DFT results

## (110)-oriented NbTa2TiC4 surface (space group P4/mmm), slab thickness = 6.6 Å
PET-OMat-S (machine-learned potential) results
surface energy γ: 1.32 J/m²

## (11-20)-oriented SnGaTi4 surface (space group P-6m2), slab thickness = 9.2 Å
rev-vdW-DF2 results
remark: doubtful: it includes the strain energy of another functional's geometry
surface energy γ: 1.63 J/m²

## (101)-oriented GaCuHf4 surface (space group P4/mcc), slab thickness = 6.1 Å
PET-OMat-S (machine-learned potential) results
surface energy γ: 1.70 J/m²

## (101)-oriented RhFeTa4 surface (space group P4/mcc), slab thickness = 7.8 Å
SevenNet-0 (machine-learned potential) results
surface energy γ: 2.46 J/m²

## (11-20)-oriented CrRbF6 surface (space group R-3), slab thickness = 7.5 Å
MACE-MPA-0+D3(BJ) (machine-learned potential) results
remark: doubtful
surface energy γ: 0.15 J/m²

## (11-20)-oriented Al2ZnBa surface (space group R-3m), slab thickness = 8.6 Å
PBEsol results
surface energy γ: 0.72 J/m²

## SnTaNbO6 (space group Cm), (010) surface, 5.8 Å film
MACE-MPA-0 (machine-learned potential) results
surface energy γ: 0.52 J/m²

## (11-20)-oriented Al2ZnAu2La surface (space group P-3m1), slab thickness = 8.8 Å
WC results
remark: doubtful: it includes the strain energy of another functional's geometry
surface energy γ: 1.30 J/m²

## CaZr4Zn5 (space group P4/mmm), (101) surface, 9.9 Å film
HSE06 results
remark: doubtful: it includes the strain energy of another functional's geometry
surface energy γ: 1.67 J/m²

## HfPtPd2 (space group I4/mmm), (100) surface, 9.9 Å film
BEEF-vdW results
remark: doubtful: it includes the strain energy of another functional's geometry
surface energy γ: 1.90 J/m²

## (010)-oriented FeMnSc2CGe2 surface (space group Cm), slab thickness = 5.5 Å
PBEsol results
surface energy γ: 2.25 J/m²

## InAlSe2 (space group C2/c), (001) surface, 9.8 Å film
r2SCAN+rVV10 results
surface energy γ: 0.60 J/m²

## (100)-oriented AlNiCo2 surface (space group I-4m2), slab thickness = 3.6 Å
PBEsol+SOC results
surface energy γ: 2.48 J/m²

## (11-20)-oriented InZn2Sr surface (space group R3m), slab thickness = 8.8 Å
rev-vdW-DF2 results
remark: doubtful: it includes the strain energy of another functional's geometry
surface energy γ: 0.76 J/m²

## (100)-oriented NiCr5S8 surface (space group P-1), slab thickness = 10.1 Å
r2SCAN results
remark: not the ground state; doubtful
surface energy γ: 0.52 J/m²

## Hf2ZrNbN4 (space group R-3m), (11-20) surface, 7.9 Å film
r2SCAN+D3(BJ) results
surface energy γ: 3.18 J/m²

## (111)-oriented Rh6Mg2C surface (space group Fm-3m), slab thickness = 18.1 Å
PET-OMat-S (machine-learned potential) results
surface energy γ: 1.67 J/m²

## PbSnS2 (space group C2/m), (010) surface, 12.3 Å film
r2SCAN+SOC results
remark: doubtful: it includes the strain energy of another functional's geometry
surface energy γ: 0.14 J/m²

## (101)-oriented BiCu2Sc2 surface (space group P4/mbm), slab thickness = 6.7 Å
r2SCAN results
surface energy γ: 1.23 J/m²

## (11-20)-oriented ordered Mg0.8Cd0.2Te surface (space group R3m), slab thickness = 6.8 Å
HSE06 results
surface energy γ: 0.35 J/m²

## Ta2NbWC2 (space group P3m1), (11-20) surface, 7.7 Å film
r2SCAN results
surface energy γ: 3.57 J/m²

## (100)-oriented RuSbAs surface (space group P2_1/c), slab thickness = 10.8 Å
PBEsol results
surface energy γ: 1.28 J/m²

## (001)-oriented pyrite-type SnN2 surface, slab thickness = 12.7 Å
optB86b-vdW results
remark: doubtful: it includes the strain energy of another functional's geometry
surface energy γ: 1.69 J/m²

## (100)-oriented GaFrP surface (space group Immm), slab thickness = 7.7 Å
r2SCAN+SOC results
remark: doubtful: it includes the strain energy of another functional's geometry
surface energy γ: 0.67 J/m²